First-principles data

formula & case & functional & remark & result \\
\hline
baddeleyite-type HfO$_{2}$ & Na$_\text{Hf}$ center, net spin 0 μB at charge -1 and 1 μB at charge -2 & HISS + one-dimensional multiphonon theory with HSE06 coupling & one charge is never the lowest (negative U); the carrier changes its orbital on the way; one vibration describes it poorly; from an extrapolated curve; such values missed their lab check badly, and real capture can be far faster & direct MPE electron capture cross section at 300 K (initial charge -1) 2e-17 cm² \\
InGaZnO$_{4}$ quenched into the amorphous state at 270 K ps⁻¹ & In atom (bonded to 4 O at 2.05 to 2.09 Å), defect-free, quenched sample 2 & HSE06 on r²SCAN geometries & such values missed their lab check, which had only other elements; a learned potential made the glass & C_Q (e²qQ/h) of ¹¹⁵In 283 MHz \\
hydroxylated α-quartz SiO$_{2}$(0001) surface with a geminal silanol density of 9.7 OH/nm² & etch step (*O)SiF3 + HF(g) + H2O(g) → *OH + H2O(g) + SiF4(g) (HF breaking the last Si-O back bond, with H2O as the proton's relay; once the site has reacted with 1 HF), 1.44 nm² cell & ωB97M-V//r²SCAN+rVV10 & r2SCAN+rVV10 missed its lab check on barriers; a higher saddle may lie on the way & activation energy from an intermediate 1.09 eV; transition-state energy vs. reactants at infinite separation -0.05 eV; reverse barrier height referenced to an intermediate 1.06 eV; E$_{a}$,overall (largest rise from any state to a later one, incl. desorption) 1.09 eV \\
amorphous In-Ga-Zn oxide (In:Ga:Zn = 4:2:3) & O atom (bonded to 3 In; 3.61 Å from the defect) at an O vacancy (charge 0; the missing O was bonded to 3 In and 1 Zn; nearest metals In at 1.7 Å, In at 2.1 Å, Zn at 2.4 Å, In at 2.7 Å and Zn at 3.1 Å) & LAK on r²SCAN geometries & such values missed their lab check; a learned potential made the glass; it may ionize in a larger cell & C_Q (e²qQ/h) of ¹⁷O 3.98 MHz \\
bare Ru(0001) surface & reaction Ru(cymene)(chd) → C16H21Ru* + H* (by C-H scission; Ru(cymene)(chd) = (1,3-cyclohexadiene)(p-cymene)ruthenium), 1.01 nm² cell & rev-vdW-DF2//r²SCAN+rVV10 & r2SCAN+rVV10 missed its lab check on barriers; a higher saddle may lie on the way; crowded by its periodic images & E$_{TS}$ − E(separated reactants) -1.83 eV \\
(OH + H)/Si(100)-(2×1) (one pair per dimer, all OH on one side of the row) & C atom (bonded to 2 H, C and Al; one of 3 alike) of intact adsorbed AlEt3, coverage 0.85 per nm² & r²SCAN+rVV10 & - & d_C-H 1.10 Å; d_C-C 1.54 Å; d_C-Al 1.99 Å; height h above the top non-H atom of the adsorbate-free slab 1.0 Å \\
amorphous Al2O3 with 7.2 OH per nm², carrying the product of MoCl5 → MoCl4* + Cl* (with one of the surface's O pulled off it and onto the Mo in the product's settled form, so that the unit has no bond to the surface) & H2 adsorbed, 1.11 nm² cell & r²SCAN+rVV10 & not checked against measurements; one patch of a glass that a learned potential made; the precursor's own reaction is doubtful; the slab has a lower form & E$_{ads}$ of the molecule (negative = bound) -0.06 eV \\
on Mo(321), the step Mo((CH$_{3}$)$_{3}$CN)(a) → Mo(a) + (CH$_{3}$)$_{3}$CN(a) & - & r²SCAN+rVV10//rev-vdW-DF2 & the same calculation in rev-vdW-DF2 missed its lab check & activation barrier relative to the adsorbed reactant 0.72 eV \\